Compound	Space group	Theory	Result
Al1 Si1 Te1	R-3m, #166	rev-vdW-DF2	energy of formation -0.26 eV/atom
Al3 As3 In5 P5	P3m1, #156	LDA	volume 23.9 Å³/atom